Simulation summary

Calculations on perovskite SrTiO3 with 1 Ba for Sr in 4 formula units ((001) film at -1% biaxial strain, space group P4mm, pseudocubic axes a ≤ b) with GGA-PBEsol (remark: not checked against measurements; for one orientation of the dopants; its symmetry isn't settled; omits the quantum motion that keeps real SrTiO3 non-polar; includes local shifts around the defects) yield an avg. Ti polar shift ∥ a of 0.000 Å, a site-averaged Ti polar displacement δ_b of 0.000 Å and a mean Ti polar displacement ⟨u_c⟩ of 0.122 Å. Calculations on anatase TiO2 with 1 P for Ti and 1 N for O in 8 formula units (lowest arrangement found, stress-free, space group P1, the ideal anatase cell's axes a ≤ b) with GGA-PBEsol (remark: not checked against measurements; includes local shifts around the defects) yield an avg. Ti polar shift ∥ a of 0.068 Å, a site-averaged Ti polar displacement δ_b of 0.011 Å and a mean Ti polar displacement ⟨u_c⟩ of 0.044 Å. With r2SCAN+rVV10, we obtain for rutile TiO2 with 3 Ga for Ti and 3 Ta for Ti in 8 formula units (one quasi-random cell, stress-free, space group Imm2, the ideal rutile cell's axes a ≤ b) (remark: not checked against measurements; undoped rutile TiO2 comes out much too soft; includes local shifts around the defects) an avg. Ti polar shift ∥ a of 0.000 Å, a site-averaged Ti polar displacement δ_b of 0.000 Å, a mean Ti polar displacement ⟨u_c⟩ of 0.118 Å and an ionic polarization P_ion (nominal charges) of 4.3 μC cm⁻². With r2SCAN+rVV10, we obtain for La/Al co-doped SrTiO3 perovskite (1 La replacing Sr and 1 Al replacing Ti per 4 f.u.) (lowest-energy configuration found, (001) film under +2% biaxial strain, space group P1, pseudocubic axes with a ≤ b) (remark: not checked against measurements; functionals disagree on how polar it is; for one orientation of the dopants; omits the quantum motion that keeps real SrTiO3 non-polar; includes local shifts around the defects) an avg. Ti polar shift ∥ a of 0.054 Å, a site-averaged Ti polar displacement δ_b of 0.029 Å and a mean Ti polar displacement ⟨u_c⟩ of 0.007 Å. Calculations on Ca-doped SrTiO3 perovskite (4 Ca replacing Sr per 8 f.u.) (+2% biaxially strained (110) film modeled by one SQS, P1 space group, pseudocubic axes chosen so that a ≤ b) with GGA-PBEsol (remark: not checked against measurements; the perovskite cell's tilts and polarity may come from its cation order; for one orientation of the dopants; omits the quantum motion that keeps real SrTiO3 non-polar; includes local shifts around the defects) yield an avg. Ti polar shift ∥ a of 0.044 Å, a site-averaged Ti polar displacement δ_b of 0.166 Å and a mean Ti polar displacement ⟨u_c⟩ of 0.083 Å. With r2SCAN+rVV10, we obtain for a perovskite-type SrTiO3/BaTiO3 superlattice with (111) interfaces ((m, n) = (1, 1) cation planes, stress σ = 0, SG R3m, pc axes a ≤ b ≤ c) (remark: not checked against measurements; omits the quantum motion that keeps real SrTiO3 non-polar) an avg. Ti polar shift ∥ a of 0.077 Å, a site-averaged Ti polar displacement δ_b of 0.077 Å and a mean Ti polar displacement ⟨u_c⟩ of 0.077 Å. Calculations on (Mg, Ta) co-doped BaTiO3 perovskite (1 Mg and 2 Ta on Ti sites per 8 f.u.) (most stable configuration found, fully relaxed, monoclinic Cm, pseudocubic a ≤ b ≤ c) with DFT-LDA (remark: not checked against measurements; includes local shifts around the defects) yield an avg. Ti polar shift ∥ a of 0.072 Å, a site-averaged Ti polar displacement δ_b of 0.072 Å and a mean Ti polar displacement ⟨u_c⟩ of 0.054 Å. With GGA-PBEsol, we obtain for Y-doped CaTiO3 perovskite with 1 Y on Ti sites and 1 interstitial hydrogen per 8 f.u. (lowest-energy configuration found, zero stress, space group P1, pseudocubic axes with a ≤ b ≤ c) (remark: not checked against measurements; includes local shifts around the defects) an avg. Ti polar shift ∥ a of 0.008 Å, a site-averaged Ti polar displacement δ_b of 0.006 Å and a mean Ti polar displacement ⟨u_c⟩ of 0.119 Å. With GGA-PBEsol, we obtain for rutile TiO2 ((110) film clamped to the lattice of RuO2, space group Cmm2, the ideal rutile cell's axes a ≤ b) (remark: not checked against measurements; undoped rutile TiO2 comes out much too soft) an avg. Ti polar shift ∥ a of 0.000 Å, a site-averaged Ti polar displacement δ_b of 0.000 Å and a mean Ti polar displacement ⟨u_c⟩ of 0.172 Å. Calculations on a perovskite-type SrTiO3/CaHfO3 superlattice with (111) interfaces (1 and 1 cation planes in turn, stress-free, space group Pc, pseudocubic axes a ≤ b ≤ c) with r2SCAN+rVV10 (remark: not checked against measurements; omits the quantum motion that keeps real SrTiO3 non-polar) yield an avg. Ti polar shift ∥ a of 0.002 Å, a site-averaged Ti polar displacement δ_b of 0.007 Å and a mean Ti polar displacement ⟨u_c⟩ of 0.007 Å. With DFT-LDA, we obtain for Mg-doped rutile TiO2 with 1 Mg replacing Ti and 1 O vacancy per 8 formula units ((001) film, biaxial strain ε = -2%, minimum-energy configuration among those sampled, Cm space group, ideal rutile coordinates with a ≤ b) (remark: not checked against measurements; undoped rutile TiO2 comes out much too soft; includes local shifts around the defects) an avg. Ti polar shift ∥ a of 0.007 Å, a site-averaged Ti polar displacement δ_b of 0.007 Å and a mean Ti polar displacement ⟨u_c⟩ of 0.094 Å. Calculations on (Er, Ta) co-doped rutile TiO2 with 1 Er and 1 Ta on Ti sites in 8 formula units (space group Cm, lowest-energy configuration sampled, fully relaxed at zero pressure, a ≤ b in the parent rutile frame) with GGA-PBEsol (remark: not checked against measurements; undoped rutile TiO2 comes out much too soft; includes local shifts around the defects) yield an avg. Ti polar shift ∥ a of 0.034 Å, a site-averaged Ti polar displacement δ_b of 0.034 Å and a mean Ti polar displacement ⟨u_c⟩ of 0.008 Å.